Calculated properties

## Sn₃Nb₂S₁₀ (C2/m)
PET-OMat-S+D3(BJ) (machine-learned potential) results
formation energy from the elements: -0.71 eV per atom

## Ba3Cu6SiGe2 (C2/c)
PET-OMAD-S (machine-learned potential) results
transverse elastic wave velocity in the polycrystal: 2.049 km s⁻¹
Debye temperature from elastic constants: 245.9 K

## Na2Li2ZrS2O2 (C2/m)
SCAN results
remark: doubtful: it includes the strain energy of another functional's geometry
formation energy from the elements: -2.05 eV per atom

## ReVS2Se2 (P-6m2), on the lattice of ZrVS2Se2
rVV10 results
mean NN distance: 2.524 Å
average distance from the Re site to its 6 nearest neighbors: 2.569 Å

## SnPb₄Se₂Te₃ (Imm2)
DFT (PBEsol) results
average volume per atom: 31.0 Å3/atom

## Pt₄Zr₃Sb₄ (I-42m)
HISS results
electron effective mass: 1.16 m_e

## VTa₇C₄ (Pm)
HSE06 hybrid DFT results
calculated Eg: 0.00 eV

## Sn₂Co (I4/mcm), +3% uniaxial strain along [100], other dimensions held
DFT-LDA results
DOS within ~0.2 eV of EF: 0.554 states/eV per atom